First-principles data

Within DFT-r2SCAN, Mg₂Rh₄AlSi (P4/mmm) (remark: doubtful) is found to have a formation energy referenced to the Fm-3m phases of MgRh₂Si and MgRh₂Al of -37.67 meV/atom.